{"compound": "Ti₂Cu₂AuZn₂", "space_group": "R3̄m, #166", "method": "r²SCAN", "magnetic moment per atom [μB per atom]": 0.00}
{"compound": "C2H14F2Fe2N2O10S2", "space_group": "P-1", "method": "r2SCAN+U+rVV10", "logarithmic derivative of the magnetic moment with respect to volume": 0.01, "modulus of hydrostatic compression [GPa]": 38.1}
{"compound": "HfTiFe₄", "space_group": "P3̄m1, #164", "method": "r²SCAN", "DOS at the Fermi level (SOC included) [per eV per atom]": 0.50, "binding energy per atom relative to free atoms (SOC included) [eV atom⁻¹]": 5.08}
{"compound": "Y₂RhZn₆", "space_group": "P3̄m1, #164", "method": "r²SCAN", "mean atomic volume [Å³/atom]": 17.4}
{"compound": "Y₃Si₂", "space_group": "P4/mbm, #127", "method": "r²SCAN", "Curie temperature [K]": 51, "molecular-field ordering temperature [K]": 67, "Weiss constant θ [K]": 65, "spin wave (SW) bandwidth WSW [meV]": 259}
{"compound": "Gd₂Cu(SeO₃)₄", "space_group": "P2₁/c, #14", "method": "r2SCAN+U", "average Bader charge of Gd [e]": 2.30, "average Bader charge of Cu [e]": 1.22, "average Bader charge of Se [e]": 2.08, "average Bader charge of O [e]": -1.18}
{"compound": "Pd₂InS₃", "space_group": "P3̄m1, #164", "method": "r²SCAN", "PDOS(EF) of palladium 4d orbitals per eV per atom of Pd": 0.40, "PDOS(EF) of indium 5s orbitals per eV per atom of In": 0.10, "PDOS(EF) of indium 5p orbitals per eV per atom of In": 0.30, "PDOS(EF) of sulfur 3p orbitals per eV per atom of S": 0.30}
{"compound": "MnNi₅", "space_group": "Cmmm, #65", "method": "r²SCAN", "g(EF) [per eV per atom]": 0.63}
{"compound": "KAlSiS₄", "space_group": "I4̄, #82", "method": "HSE", "calculated bandgap [eV]": 5.00}
{"compound": "Cr2NiPt9", "space_group": "P4/mmm", "method": "r²SCAN", "PDOS(EF) of chromium 3d orbitals per eV per atom of Cr": 1.24, "PDOS(EF) of nickel 3d orbitals per eV per atom of Ni": 1.87, "PDOS(EF) of platinum 5d orbitals per eV per atom of Pt": 1.07}
{"compound": "Ca₅AgSn₄", "space_group": "P4/mmm, #123", "method": "r²SCAN", "principal component of the electric field gradient at the silver site [×10²¹ V/m²]": 6.13, "Ag quadrupolar asymmetry parameter ηQ": 0.00}
{"compound": "La₄SiAs₂Se", "space_group": "P2/m, #10", "method": "r2SCAN+rVV10", "average Bader charge of La [e]": 1.62, "average Bader charge of Si [e]": -1.75, "average Bader charge of As [e]": -1.68, "average Bader charge of Se [e]": -1.38}